Simulation summary

We ran PET-MAD-S 1.6+D3(BJ) (machine-learned potential) on triclinic Sc2AsPSe8 in #1 (remark: without LO-TO splitting) and found that its highest-frequency Γ mode without LO–TO splitting is 430 cm-1.
When cubic Co2AlSi in #225 (+1.6% biaxial strain in the (110) plane, other dimensions held) is calculated with HISS (remark: without LO-TO splitting), the highest-frequency Γ mode without LO–TO splitting is 370 cm-1.
We ran DFT (r2SCAN) on tetragonal LiLa2AuO2Te2 in #115 (+1.5% biaxial strain in the (001) plane) (remark: without LO-TO splitting) and found that its highest-frequency Γ mode without LO–TO splitting is 398 cm-1.
When rhombohedral Ge3Sn5 in #160 is calculated with MACE-MPA-0 (machine-learned potential) (remark: without LO-TO splitting), the highest-frequency Γ mode without LO–TO splitting is 204 cm-1.
When trigonal LaHfNbO6 in #163 (-1% biaxial strain in the (0001) plane) is calculated with DFT (r2SCAN) (remark: without LO-TO splitting), the highest-frequency Γ mode without LO–TO splitting is 727 cm-1.
When cubic YGdAl4 in #216 is calculated with hybrid DFT (HSE06) (remark: without LO-TO splitting), the highest-frequency Γ mode without LO–TO splitting is 382 cm-1.
When tetragonal CsRbCa2P2 in #99 is calculated with DFT (r2SCAN) (remark: without LO-TO splitting), the highest-frequency Γ mode without LO–TO splitting is 246 cm-1.
We ran DFT (r2SCAN) on trigonal BaZnO2 in #152 (-3.6% uniaxial strain along [0001]) (remark: without LO-TO splitting) and found that its highest-frequency Γ mode without LO–TO splitting is 630 cm-1.